DFT results

rhombohedral Ge3ZnS4 in R-3m, #166 by r²SCAN → mass density 4.543 g cm⁻³, mean nearest-neighbor separation 2.640 angstrom, lattice constant a 3.771 angstrom, lattice parameter c 36.63 angstrom, average distance from the Ge site to its 6 nearest neighbors 2.687 angstrom
trigonal ErCu2As2 in P-3m1, #164 by GGA-PBEsol → mass density 8.253 g cm⁻³, mean nearest-neighbor separation 2.492 angstrom, lattice constant a 3.999 angstrom, lattice parameter c 6.454 angstrom, average distance from the Er site to its 6 nearest neighbors 2.858 angstrom
Cs2SrClI3 in Immm by r²SCAN → mass density 3.590 g cm⁻³, mean nearest-neighbor separation 3.292 angstrom, lattice constant a 5.637 angstrom, b lattice parameter 6.365 angstrom, lattice parameter c 19.84 angstrom, average distance from the Sr site to its 2 nearest neighbors 2.818 angstrom
rhombohedral Sn2Zn3S3Se2 in R3m, #160 by GGA-PBEsol → mass density 4.626 g cm⁻³, mean nearest-neighbor separation 2.469 angstrom, lattice constant a 3.894 angstrom, lattice parameter c 56.39 angstrom, average distance from the Zn site to its 4 nearest neighbors 2.390 angstrom
orthorhombic Hf2BiSb3 in Fmm2, #42 by r²SCAN → mass density 10.56 g cm⁻³, mean nearest-neighbor separation 2.947 angstrom, lattice constant a 6.171 angstrom, b lattice parameter 9.825 angstrom, lattice parameter c 9.657 angstrom, average distance from the Hf site to its 10 nearest neighbors 3.054 angstrom
orthorhombic Ta2TiBi in Cmcm, #63 by GGA-PBEsol → mass density 13.27 g cm⁻³, mean nearest-neighbor separation 2.831 angstrom, lattice constant a 3.531 angstrom, b lattice parameter 19.23 angstrom, lattice parameter c 4.561 angstrom, average distance from the Ta site to its 12 nearest neighbors 2.981 angstrom
tetragonal nickel oxide in I4/mmm, #139 by r²SCAN (remark: not the ground state) → mass density 6.748 g cm⁻³, mean nearest-neighbor separation 2.094 angstrom, lattice constant a 2.961 angstrom, lattice parameter c 4.192 angstrom, average distance from the Ni site to its 4 nearest neighbors 2.094 angstrom [lab value: NiO (NaCl type, Fm-3m): density = 6.8 g/cm³ (pycnometry)]
tetragonal dicobalt arsenide in I4/mmm, #139 by r²SCAN → mass density 8.466 g cm⁻³, mean nearest-neighbor separation 2.307 angstrom, lattice constant a 3.767 angstrom, lattice parameter c 5.331 angstrom, average distance from the As site to its 6 nearest neighbors 2.307 angstrom [lab value: Co2As (phase not stated): density = 8.28 g/cm³]